Computed values

formula & space group & theory & birefringence & refr. index \\
\hline
ZnGeTe2 & I-42d & r2SCANh, of the electrons alone, at long wavelengths & 0.294 & 3.196 \\